DFT results

Within phonons at Γ and the response to a field (r2SCAN+rVV10), orthorhombic Cd$_{3}$TeS$_{2}$ (Fdd2) is found to have a static permittivity, as AMSET was given it of 9.8 and a polar phonon's effective energy of 30 meV.
tetragonal ordered Mg$_{0.5}$Zn$_{0.5}$Se (P$\bar{4}$m2) was studied in phonons at Γ and the response to a field (r2SCAN+rVV10), where its static permittivity, as AMSET was given it equals 8.0 and its polar phonon's effective energy equals 35 meV.
Within phonons at Γ and the response to a field (r2SCAN), monoclinic Cu$_{2}$CdSiTe$_{2}$Se$_{2}$ (C2) (temperature: 300, bands: hse06, carriers: holes, doping: 19) is found to have a static permittivity, as AMSET was given it of 12.1 and a polar phonon's effective energy of 21 meV.
tetragonal CsNaTe (P4/nmm) was studied in phonons at Γ and the response to a field (r2SCAN+rVV10), where its static permittivity, as AMSET was given it equals 7.5 and its polar phonon's effective energy equals 14 meV.
tetragonal MgCdZn$_{2}$Te$_{4}$ (I$\bar{4}$) (temperature: 900, bands: hse06, carriers: holes, doping: 19) was studied in phonons at Γ and the response to a field (r2SCAN+rVV10), where its static permittivity, as AMSET was given it equals 9.5 and its polar phonon's effective energy equals 25 meV.
orthorhombic ordered SnSe$_{0.5}$S$_{0.5}$ (Pmc2$_{1}$) was studied in phonons at Γ and the response to a field (r2SCAN+rVV10), where its static permittivity, as AMSET was given it equals 30.0 and its polar phonon's effective energy equals 25 meV.
MgCdGe2P4 (I-4) was studied in phonons at Γ and the response to a field (r2SCAN+rVV10), where its static permittivity, as AMSET was given it equals 11.7 and its polar phonon's effective energy equals 44 meV.
Within phonons at Γ and the response to a field (r2SCAN), tetragonal MgGeP$_{2}$ (I$\bar{4}$2d) (temperature: 300, bands: hse06, carriers: holes, doping: 19) is found to have a static permittivity, as AMSET was given it of 10.6 and a polar phonon's effective energy of 49 meV.
Within phonons at Γ and the response to a field (r2SCAN), ZnInGaO4 (R3m) is found to have a static permittivity, as AMSET was given it of 10.6 and a polar phonon's effective energy of 69 meV.
HgBeTe₂ (I4̄2d) was studied in phonons at Γ and the response to a field (r2SCAN), where its static permittivity, as AMSET was given it equals 15.1 and its polar phonon's effective energy equals 13 meV.
tetragonal ordered ZnSe$_{0.75}$S$_{0.25}$ (I$\bar{4}$2m) (temperature: 600, bands: hse06, carriers: holes, doping: 19) was studied in phonons at Γ and the response to a field (r2SCAN+rVV10), where its static permittivity, as AMSET was given it equals 9.1 and its polar phonon's effective energy equals 34 meV.
Within phonons at Γ and the response to a field (r2SCAN+rVV10), Mg2CdTeSe2 (Cmc21) is found to have a static permittivity, as AMSET was given it of 7.9 and a polar phonon's effective energy of 30 meV.
Within phonons at Γ and the response to a field (r2SCAN+rVV10), tetragonal CuMg$_{2}$InSe$_{4}$ (I$\bar{4}$2m) (temperature: 600, bands: hse06, carriers: electrons, doping: 19) is found to have a static permittivity, as AMSET was given it of 8.8 and a polar phonon's effective energy of 32 meV.
Within phonons at Γ and the response to a field (r2SCAN), wurtzite ZnTe is found to have a static permittivity, as AMSET was given it of 10.2 and a polar phonon's effective energy of 25 meV.
tetragonal Al$_{2}$GeS (I$\bar{4}$2d) was studied in phonons at Γ and the response to a field (r2SCAN), where its static permittivity, as AMSET was given it equals 12.2 and its polar phonon's effective energy equals 47 meV.
ScAlCO (P63mc) was studied in phonons at Γ and the response to a field (r2SCAN), where its static permittivity, as AMSET was given it equals 19.1 and its polar phonon's effective energy equals 81 meV.